Calculated properties

| compound | case | functional | remark | result |
|---|---|---|---|---|
| monoclinic gallium oxide | O-site S (S_O), charge +3, spin 1/2, on the O site with 3 Ga at a mean 1.91 Å, about C1 symmetry, nucleus: S with 1 O at 1.58 Å and 2 Ga at 2.36 to 2.51 Å, part of the defect and with the most spin | PBEsol on HSE06 geometries | this charge is never the stable one; the isotropic part lacks core polarization | ³³S hfcc a_iso 21.2 MHz; anisotropic ³³S hyperfine parameter b (A∥ = a + 2b) 56.9 MHz |
| Si(100)-(2×1), with one OH and one H on each dimer, and every OH on the same side of the row, then modified (OH replaced by F: 0.8 per nm²) | recoil ejection of SiF from the surface, kick along the outward normal to the group SiF as a whole, which has 3 Si-Si bonds to the surface and whose Si lies 2.11 Å below the highest atom, 1.18 nm² cell at 0 K | DFT-r2SCAN | this method missed its lab check on differences between elements' cohesive energies | unrelaxed binding energy of SiF (cost of removal as a neutral unit, all atoms fixed) 6.39 eV |